TaW5Mo4 (space group P4/mmm), (110) surface, 8.9 Å film / r2SCAN+rVV10+SOC / WF: 4.87 eV
HfTiSiGe (010) surface (space group P21/m, no. 11), 7.4 Å thick / DFT (PBEsol) / WF: 3.84 eV
Ra2CaPtO6 (space group Fm-3m, no. 225) / r2SCAN meta-GGA / DOS within ~0.4 eV of EF: 0.653 states/eV per atom
RhPdAs (space group P-62m, no. 189) / HSE06 hybrid DFT / calculated electronic band gap: 0.00 eV
K3Na3Bi2 (space group P3m1), (11-20) surface, 5.6 Å film / HSEsol / calculated electronic band gap: 0.66 eV
Sc2Ni2In (space group P4/mbm), (100) surface, 3.5 Å film / DFT-LDA (remark: doubtful: it includes the strain energy of another functional's geometry) / surface energy γ: 1.71 J/m2
brownmillerite C2A, Ta dopant on an Al site (4-fold site), site fraction 1/8 / DFT (PBEsol) / calculated max. energy gap near EF: 1.845 eV / calculated electronic gap between occupied and empty levels: 1.627 eV
Sr2FeO3 (010) surface (space group Immm, no. 71), 7.6 Å thick / DFT (PBEsol) / DOS within ~0.2 eV of EF: 0.445 states/eV per atom / spin polarisation in the vicinity of the Fermi level: -100 % / maximum spin magnetic moment on a single atom: 2.929 μ_B